First-principles data

* Pt1 S10 Sn2 Ta2 [P-3m1]: r2SCAN+D3(BJ) theoretical bandgap energy 0.00 eV
* Fe2 In1 Si1 [P4/mmm], non-spin-polarized: DFT (LDA) (remark: doubtful: it includes the strain energy of another functional's geometry) energy relative to the ferromagnetically initialized state 3.61 meV per Fe atom